N12 run on InScN2 [P-6m2] finished: energy relative to the P-3m1 order with 50% unlike pairs = 35.29 meV/atom